crystal & symmetry & system & theory & remark & surface energy γ [J/m^2] \\
\hline
(110) Ca23O32PdSn4 surface & Cmmm & - & DFT (r2SCAN) & - & 0.8 \\
Si2BAs & I-42d & (111) surface & r²SCAN+rVV10 & may be polar & 1.8 \\
Mg2HgCdSe4 & P-4m2 & (201) surface & r²SCAN+rVV10 & - & 0.6 \\
(20-1) In2Mg2Te5 surface & C2 & - & r²SCAN+rVV10 & - & 0.5 \\
(100) Fe7O32P8Sc surface & P1 & - & r²SCAN+U & - & 0.6 \\
Ni3Al15Ge4 & Im-3m & (321) surface, no spin & DFT (r2SCAN) & - & 1.3 \\
(111) MgNi2P surface & Pnma & spin polarization neglected & DFT (r2SCAN) & - & 1.4 \\
(110) CaGa2O4 surface & Pna2_1 & - & DFT (r2SCAN) & may be polar & 1.3 \\
(110) stannite Cu2GeHgTe4 surface & - & - & DFT (r2SCAN) & - & 0.4 \\
(0001) Mg2O8Ti3 surface & P6_3mc & - & DFT (r2SCAN) & may be polar & 1.1 \\
(010) Cu2GeS3 surface & Imm2 & - & DFT (r2SCAN) & - & 0.4 \\
BiScO4 & I41md & (112) surface & r²SCAN+rVV10 & - & 1.4 \\
Li12Cd6In & R-3 & (21-31) surface & DFT (r2SCAN) & - & 0.7 \\
(100) CFe3Mo3 surface & Fd-3m & - & DFT (r2SCAN) & - & 3.1 \\
LaPdCd & P-62m & (20-21) surface & DFT (r2SCAN) & - & 1.0 \\
Cu2CdSnTe4 & I-4 & (112) surface & DFT (r2SCAN) & - & 0.4 \\